Computed values

an isolated neutral Sb–Ta atom pair (lowest-lying state found, measured from the free-atom dissociation limit) was studied in scalar-relativistic Hartree-Fock (remark: not checked against measurements; lacks spin-orbit coupling, which matters here), where its two-body interaction energy at 1.8 Å separation equals 12.10 eV, its two-body interaction energy at 2 Å separation equals 4.670 eV, its two-body interaction energy at 2.2 Å separation equals 1.269 eV and its two-body interaction energy at 2.4 Å separation equals -0.201 eV.
Within scalar-relativistic PBE0, an isolated neutral Be–Ti atom pair (lowest-lying state found, measured from the free-atom dissociation limit) (remark: not checked against measurements) is found to have a two-body interaction energy at 0.3 Å separation of 876.1 eV, a two-body interaction energy at 0.35 Å separation of 602.6 eV, a two-body interaction energy at 0.4 Å separation of 429.7 eV, a two-body interaction energy at 0.45 Å separation of 316.8 eV, a two-body interaction energy at 0.5 Å separation of 240.5 eV and a two-body interaction energy at 0.6 Å separation of 145.8 eV.
an isolated neutral Al–Tc atom pair (lowest-lying state found, measured from the free-atom dissociation limit) was studied in scalar-relativistic CCSD(T) (remark: not checked against measurements; less sure, as one determinant describes the pair poorly), where its two-body interaction energy at 1.5 Å separation equals 10.08 eV.
Within scalar-relativistic CCSD(T), an isolated neutral Te–Xe atom pair (lowest-lying state found, measured from the free-atom dissociation limit) (remark: not checked against measurements) is found to have a two-body interaction energy at 2.4 Å separation of 2.001 eV, a two-body interaction energy at 2.6 Å separation of 1.150 eV, a two-body interaction energy at 2.8 Å separation of 0.866 eV, a two-body interaction energy at 3 Å separation of 0.594 eV, a two-body interaction energy at 3.25 Å separation of 0.250 eV and a two-body interaction energy at 3.5 Å separation of 0.091 eV.